Calculated properties

## monoclinic CuIn₅Se₈ (copper indium selenide) in C2, no. 5
r2SCAN+rVV10 results
average net Bader charge per Cu atom: 0.41 e
average net Bader charge per In atom: 1.10 e
average net Bader charge per Se atom: -0.74 e

## tetragonal intermetallic RuRh₃In₄ in P4/mmm, no. 123
r²SCAN results
average net Bader charge per Ru atom: -0.63 e
average net Bader charge per Rh atom: -0.68 e
average net Bader charge per In atom: 0.67 e

## tetragonal intermetallic Mg₃Pd₂Au in P4/mmm, no. 123
r²SCAN results
average net Bader charge per Mg atom: 1.59 e
average net Bader charge per Pd atom: -1.62 e
average net Bader charge per Au atom: -1.55 e

## hexagonal intermetallic CaPd₆Sn₄ in P6̄m2, no. 187
r²SCAN results
average net Bader charge per Ca atom: 1.42 e
average net Bader charge per Pd atom: -0.53 e
average net Bader charge per Sn atom: 0.44 e